Calculated properties

| Crystal | Symmetry | Method | Formation energy [eV per atom] |
|---|---|---|---|
| RuTeSe | Pmn21 | HSE06 | -0.6 |
| Mg2RhAs | P63/mmc | r2SCAN | -0.5 |
| Sc2Cd2O | P4/nmm | r2SCAN+rVV10 | -1.4 |
| FeMoO3 | R-3 | r2SCAN+U | -1.8 |
| Bi3Te | P-3m1 | r2SCAN+rVV10 | 0.0 |
| NF3 | R3m | r2SCAN+rVV10 | -0.6 |
| TlGeTe2 | P21/c | r2SCAN+rVV10 | -0.2 |
| BaSrB4C4 | I422 | r2SCAN | -0.3 |
| Sr3LaP3 | R3c | r2SCAN+rVV10 | -1.5 |
| Ta4C3S2 | P3m1 | r2SCAN | -0.9 |
| K2PtS2 | Immm | r2SCAN+rVV10 | -1.1 |
| KHgZnF6 | F-43m | r2SCAN | -2.1 |
| Nb3CN | Fddd | r2SCAN | -0.9 |
| AlMoO3 | Cm | HSE06 | -2.4 |
| Sr3La4C14 | Immm | r2SCAN | -0.2 |
| Zn4H2SCl4 | Cmc21 | r2SCAN | -0.9 |